Calculated properties

Task: estimate the PBEsol ΔSCF on r2SCAN+rVV10 geometries result for a Sn atom (bonded to 2 Cl, and to Si of the surface) of intact adsorbed SnCl4 on CoSi2(111) (bare, Si-Co-Si termination) (coverage 0.91 per nm²) (remark: its lab check passed, but had no case like this; partly dissociated, with a bond stretched by over 18%; its calibration, in a metal, may not carry over; at best metastable, as a reacted form is lower).
Answer: Sn 3d5/2 core-level binding energy (CLBE, Fermi-level reference, aligned to one measured peak) 486.05 eV